First-principles data

formula	symmetry	method	density of states within about 0.4 eV of the Fermi energy [states/eV per atom]
HfN₃Zr₂	P6̄m2, #187	HSE06 hybrid DFT	0.191